1. diamond cubic Si, nitrogen–antimony defect pair (N_{i}–Sb_{Si}), charge +1, spin 1/2, about Cs symmetry, nucleus: Si with 3 Si at 2.34 to 2.36 Å and 1 Sb at 2.66 Å, 5.89 Å from the atom with the most spin: DFT-HSE06 (remark: sensitive to the k-mesh; the isotropic part lacks core polarization) weakest principal silicon-29 hyperfine coupling -64.0 MHz, ²⁹Si hyperfine parameter A2 (principal values ordered by magnitude) -64.7 MHz, ²⁹Si A-tensor eigenvalue of greatest magnitude -103 MHz